{"compound": "LaSc3(BO3)4", "space_group": "C2/c", "method": "r²SCAN", "theoretical band gap [eV]": 5.0}